Within r²SCAN-D4//ωB97X-D3(BJ), the gas-phase ligand exchange Ru(Me-amd)2(CO)2 + Al(CH3)3 → Ru(Me-amd)(CH3)(CO)2 + Al(Me-amd)(CH3)2 (Me-amd: N,N'-dimethylacetamidinate) (remark: not checked against measurements) is found to have a 298 K enthalpy of the transition structure for elementary step 1 of 2 on the singlet PES relative to infinitely separated reactants of -28.5 kJ/mol.

the gas-phase ligand exchange Rh(acac)(cod) + AlH3 → RhH(cod) + AlH2(acac) (acac: acetylacetonate, cod: 1,5-cyclooctadiene) was studied in PBE0-D3(BJ)//ωB97X-D3(BJ) (remark: not checked against measurements; a lower saddle may exist), where its 298 K enthalpy of the transition structure for elementary step 2 of 2 on the singlet PES relative to infinitely separated reactants equals -129.7 kJ/mol.

the vapor-phase conversion of TiBr$_{4}$ and BCl$_{3}$ into TiBr$_{3}$Cl and BBrCl$_{2}$ by exchange of ligands was studied in r²SCAN-D4//ωB97X-D3(BJ) (remark: not checked against measurements), where its 298 K enthalpy of the transition structure for elementary step 1 of 2 on the singlet PES relative to infinitely separated reactants equals 38.7 kJ/mol.

Within CCSD(T)//ωB97X-D3(BJ), the gas-phase oxidative addition RhCl(CO) + HI → RhHClI(CO) (remark: the same calculation in ωB97M-V missed its lab check on activation energies; part of the path wasn't followed, so the barrier may be higher; its basis overbinds saddles with such heavy atoms, so the barrier is probably too low) is found to have a transition-state enthalpy at 298 K (relative to the separated reactants, triplet path) of -22.6 kJ/mol.

the gas-phase ligand exchange CoCp(CO)2 + AlH3 → CoH(CO)2 + AlH2Cp was studied in PBE0-D3(BJ)//ωB97X-D3(BJ) (remark: not checked against measurements; one step's saddle wasn't found in DFT), where its 298 K enthalpy of the transition structure for elementary step 2 of 2 on the singlet PES relative to infinitely separated reactants equals -5.3 kJ/mol.

Within PW6B95-D3(BJ)//ωB97X-D3(BJ), the gas-phase oxidative addition Ru(C2H5)Cp(CO) + H2 → RuH2(C2H5)Cp(CO) (remark: the same calculation in ωB97M-V missed its lab check on activation energies; part of the path wasn't followed, so the barrier may be higher; a lower saddle may exist; one step's saddle wasn't found in DFT) is found to have a 298 K enthalpy of the transition structure for elementary step 1 of 2 on the singlet PES relative to infinitely separated reactants of 58.4 kJ/mol.

Within PBE0-D3(BJ)//ωB97X-D3(BJ), the gas-phase abstraction RhCl(PF3)2 + H → Rh(PF3)2 + HCl (remark: the same calculation in ωB97M-V missed its lab check on activation energies; the saddle lies below the separated products; part of the path wasn't followed, so the barrier may be higher) is found to have a transition-state enthalpy at 298 K (relative to the separated reactants, doublet path) of -128.9 kJ/mol.

the gas-phase addition of NH$_{3}$ to MoO$_{2}$Br$_{2}$ to form Mo(NH$_{2}$O)(OH)Br$_{2}$ was studied in CCSD(T)//ωB97X-D3(BJ) (remark: not checked against measurements; part of the path wasn't followed, so the barrier may be higher; its basis overbinds saddles with such heavy atoms, so the barrier is probably too low), where its enthalpy of the activated complex at 298 K relative to the separated-reactant asymptote (triplet route, elementary step 1 of 2) equals 306.1 kJ/mol.

the gas-phase reaction Al(CH3CH(CH3)O)(CH3)2 + HOSiH2OSiH2OH → Al(OSiH2OSiH2OH)(CH3CH(CH3)O)(CH3) + CH4 (path: direct proton transfer from the second OH; second reactant: a molecular model of a pair of neighbouring silanols; surface modeled: silica) was studied in PBE0-D3(BJ)//ωB97X-D3(BJ) (remark: not checked against measurements), where its 298 K enthalpy of the transition structure for elementary step 2 of 2 on the singlet PES relative to infinitely separated reactants equals -149.8 kJ/mol.

the reaction of MoO$_{2}$I$_{2}$ with Si$_{2}$H$_{6}$ to form MoO$_{2}$(SiH$_{3}$)I and SiH$_{3}$I in the gas phase was studied in PBE0-D3(BJ)//ωB97X-D3(BJ) (remark: not checked against measurements; DFT didn't confirm the whole path; part of the path wasn't followed, so the barrier may be higher), where its enthalpy of the singlet transition state relative to the separated reactants at 298 K equals 109.2 kJ/mol.

the gas-phase reaction Al(CH3CH(CH3)O)(CH3)2 + SiH(OSiH3)3 → Al(Si(OSiH3)3)(CH3)2 + CH3CH(CH3)OH (second reactant: a molecular model of a hydride; surface modeled: silica) was studied in ωB97M-V//ωB97X-D3(BJ) (remark: not checked against measurements; another of the model's groups binds in the highest saddle, which may lie too low), where its 298 K enthalpy of the transition structure for elementary step 2 of 2 on the singlet PES relative to infinitely separated reactants equals 106.3 kJ/mol.

the gas-phase reaction Ru(C2H5)Cp(CO)2 + cyclo[CH2SiH2CH2SiH2] → Ru(CH2SiH2CH2SiH2CH2CH3)Cp(CO)2 (second reactant: a molecular model of a carbosilane ring of two Si; surface modeled: a low-k organosilicate) was studied in r²SCAN-D4//ωB97X-D3(BJ) (remark: not checked against measurements; part of the path wasn't followed, so the barrier may be higher), where its 298 K enthalpy of the transition structure for elementary step 2 of 2 on the singlet PES relative to infinitely separated reactants equals 172.2 kJ/mol.

Within r²SCAN-D4//ωB97X-D3(BJ), the gas-phase ligand exchange RhCp(CO)2 + AlCl3 → RhCl(CO)2 + AlCpCl2 (remark: not checked against measurements) is found to have a 298 K enthalpy of the transition structure for elementary step 1 of 2 on the singlet PES relative to infinitely separated reactants of 11.9 kJ/mol.

the vapor-phase conversion of WF$_{6}$ and BCl$_{3}$ into WClF$_{5}$ and BCl$_{2}$F by exchange of ligands was studied in PW6B95-D3(BJ)//ωB97X-D3(BJ) (remark: not checked against measurements), where its 298 K enthalpy of the transition structure for elementary step 2 of 2 on the singlet PES relative to infinitely separated reactants equals 56.8 kJ/mol.

Within PBE0-D3(BJ)//ωB97X-D3(BJ), the gas-phase reaction HfCp2Cl2 + HOSiH2OSiH2OH → Hf(OSiH2OSiH2OH)CpCl2 + CpH (path: direct proton transfer from the second OH; second reactant: a molecular model of a pair of neighbouring silanols; surface modeled: silica) (remark: not checked against measurements; part of the path wasn't followed, so the barrier may be higher; a far lower saddle may exist) is found to have a 298 K enthalpy of the transition structure for elementary step 1 of 2 on the singlet PES relative to infinitely separated reactants of 23.9 kJ/mol.

the gas-phase reaction RhCl(PF3)2 + N2H4 → Rh(NH2NH)(PF3)2 + HCl was studied in ωB97M-V//ωB97X-D3(BJ) (remark: this method missed its lab check on activation energies), where its 298 K enthalpy of the transition structure for elementary step 1 of 2 on the singlet PES relative to infinitely separated reactants equals -51.6 kJ/mol.

Within PW6B95-D3(BJ)//ωB97X-D3(BJ), the gas-phase ligand exchange Ru(EtCp)(dmpd) + Al(CH3)3 → Ru(EtCp)(CH3) + Al(dmpd)(CH3)2 (dmpd: 2,4-dimethylpentadienyl) (remark: not checked against measurements) is found to have a 298 K enthalpy of the transition structure for elementary step 1 of 2 on the singlet PES relative to infinitely separated reactants of 59.0 kJ/mol.

Within PW6B95-D3(BJ)//ωB97X-D3(BJ), the gas-phase reaction Mo(MeCp)(CO)2(NO) + Si(NH2)4 → Mo(NH2)(CO)2(NO) + Si(NH2)3(cyclo[C(CH3)CHCHCHCH]) (second reactant: a molecular model of an amino group; surface modeled: silicon nitride) (remark: not checked against measurements; another of the model's groups binds in the highest saddle, which may lie too low) is found to have a 298 K enthalpy of the transition structure for elementary step 1 of 2 on the singlet PES relative to infinitely separated reactants of 151.1 kJ/mol.

the gas-phase ligand exchange TiBr4 + Al(CH3)3 → Ti(CH3)Br3 + Al(CH3)2Br was studied in PW6B95-D3(BJ)//ωB97X-D3(BJ) (remark: not checked against measurements), where its 298 K enthalpy of the transition structure for elementary step 2 of 2 on the singlet PES relative to infinitely separated reactants equals -14.2 kJ/mol.

Within r²SCAN-D4//ωB97X-D3(BJ), the vapor-phase conversion of Rh(CH$_{2}$CHCH$_{2}$)(CO)$_{2}$ and Si$_{2}$H$_{6}$ into RhH(CO)$_{2}$ and CH$_{2}$CHCH$_{2}$SiH$_{2}$SiH$_{3}$ by exchange of ligands (remark: not checked against measurements; a lower saddle may exist) is found to have a 298 K enthalpy of the transition structure for elementary step 1 of 2 on the singlet PES relative to infinitely separated reactants of -9.6 kJ/mol.

the vapor-phase conversion of IrF$_{6}$ and SiH$_{2}$I$_{2}$ into IrF$_{5}$I and SiH$_{2}$FI by exchange of ligands was studied in PW6B95-D3(BJ)//ωB97X-D3(BJ) (remark: not checked against measurements; one step's saddle wasn't found in DFT; strong spin-orbit coupling is left out), where its transition-state enthalpy at 298 K (relative to the separated reactants, quartet path, step 2 of 2) equals -51.3 kJ/mol.

the gas-phase addition of HCHO to MoO$_{2}$F$_{2}$ to form Mo(HCOO)(OH)F$_{2}$ was studied in ωB97M-V//ωB97X-D3(BJ) (remark: not checked against measurements), where its enthalpy of the activated complex at 298 K relative to the separated-reactant asymptote (triplet route, elementary step 1 of 2) equals 248.9 kJ/mol.

the gas-phase oxidative addition MoCl4 + N2H4 → Mo(NH2)2Cl4 was studied in r²SCAN-D4//ωB97X-D3(BJ) (remark: the same calculation in ωB97M-V missed its lab check on activation energies; DFT didn't confirm the whole path; spin-contaminated), where its 298 K enthalpy of the transition structure for elementary step 1 of 2 on the singlet PES relative to infinitely separated reactants equals -29.6 kJ/mol.

Within PBE0-D3(BJ)//ωB97X-D3(BJ), the gas-phase reaction HN(CH3)2 + SiCl(OSiH3)3 → HCl + Si(OSiH3)3(N(CH3)2) (second reactant: a molecular model of a chloride; surface modeled: silica) (remark: not checked against measurements) is found to have a 298 K enthalpy of the transition structure for elementary step 2 of 2 on the singlet PES relative to infinitely separated reactants of -20.6 kJ/mol.

Within r²SCAN-D4//ωB97X-D3(BJ), the gas-phase ligand exchange NiCp2 + AlH3 → NiHCp + AlH2Cp (remark: not checked against measurements) is found to have an enthalpy of the activated complex at 298 K relative to the separated-reactant asymptote (triplet route, elementary step 1 of 2) of -7.8 kJ/mol.

Within PW6B95-D3(BJ)//ωB97X-D3(BJ), the homogeneous gas reaction in which Co(CO)$_{2}$(NO) oxidatively adds Si$_{2}$H$_{6}$ to afford Co(SiH$_{3}$)$_{2}$(CO)$_{2}$(NO) (remark: the same calculation in ωB97M-V missed its lab check on activation energies; spin-contaminated) is found to have a 298 K enthalpy of the transition structure for elementary step 2 of 2 on the singlet PES relative to infinitely separated reactants of -9.9 kJ/mol.

Within ωB97M-V//ωB97X-D3(BJ), the vapor-phase conversion of BBr$_{3}$ and BH$_{3}$ into BHBr$_{2}$ and BH$_{2}$Br by exchange of ligands (remark: not checked against measurements) is found to have a 298 K enthalpy of the transition structure for elementary step 1 of 2 on the singlet PES relative to infinitely separated reactants of -11.2 kJ/mol.

Within PW6B95-D3(BJ)//ωB97X-D3(BJ), the gas-phase reaction Al(CH3CH(CH3)O)(CH3)2 + Si(OH)3(Si(OH)3) → Al(Si(OH)3)(CH3)2 + Si(OH)3(OCH(CH3)2) (second reactant: a molecular model of an oxygen vacancy, which is an Si-Si bond; surface modeled: silica) (remark: not checked against measurements; another of the model's groups binds in the highest saddle, which may lie too low) is found to have a 298 K enthalpy of the transition structure for elementary step 2 of 2 on the singlet PES relative to infinitely separated reactants of -38.0 kJ/mol.

the homogeneous gas reaction in which Rh(CH$_{2}$CHCH$_{2}$)(CO)$_{2}$ oxidatively adds H$_{2}$ to afford RhH$_{2}$(CH$_{2}$CHCH$_{2}$)(CO)$_{2}$ was studied in PBE0-D3(BJ)//ωB97X-D3(BJ) (remark: the same calculation in ωB97M-V missed its lab check on activation energies), where its 298 K enthalpy of the transition structure for elementary step 2 of 2 on the singlet PES relative to infinitely separated reactants equals 43.9 kJ/mol.

the gas-phase addition MoO2Br2 + HCHO → Mo(HCOO)(OH)Br2 was studied in ωB97M-V//ωB97X-D3(BJ) (remark: not checked against measurements), where its enthalpy of the activated complex at 298 K relative to the separated-reactant asymptote (triplet route, elementary step 1 of 2) equals 217.5 kJ/mol.

Within r²SCAN-D4//ωB97X-D3(BJ), the vapor-phase conversion of NiCl$_{2}$ and CH$_{3}$ into NiCl and CH$_{3}$Cl by an abstraction mechanism (remark: the same calculation in ωB97M-V missed its lab check on activation energies) is found to have a transition-state enthalpy at 298 K (relative to the separated reactants, doublet path, step 1 of 2) of -32.9 kJ/mol.

the gas-phase reaction WCl5 + Si(NH2)4 → W(NHSi(NH2)3)Cl4 + HCl (second reactant: a molecular model of an amino group; surface modeled: silicon nitride) was studied in r²SCAN-D4//ωB97X-D3(BJ) (ωB97X-V for some structures) (remark: not checked against measurements; another of the model's groups binds in the highest saddle, which may lie too low; a far lower saddle may exist; strong spin-orbit coupling is left out), where its transition-state enthalpy at 298 K (relative to the separated reactants, doublet path, step 1 of 2) equals -12.7 kJ/mol.